DFT results

crystal  system  method  remark  piezoelectrically stiffened longitudinal sound velocity along the c axis [km s⁻¹]
Cd-doped wurtzite ZnS with Cd on 33.3% of cation sites  stress-free, one quasi-random Zn32Cd16S48 cell  r2SCAN+rVV10  not checked against measurements  5.42
wz-GaN:Li,Ta with 4.17% Li and 4.17% Ta as percentages of all cation sites  stress-free, one quasi-random Ga44Li2Ta2N48 cell  HSE  not checked against measurements  7.66